Ac4TeSeS4 (P21/m) | r2SCAN+rVV10 | bulk elastic modulus 64 GPa
KBa3SiS3 (Pban) | DFT (r2SCAN) | bulk elastic modulus 34 GPa
β-Nb2C | DFT (r2SCAN) | bulk elastic modulus 250 GPa
Ba2TaAs3 (C2/c) | r2SCAN+rVV10 | bulk elastic modulus 41 GPa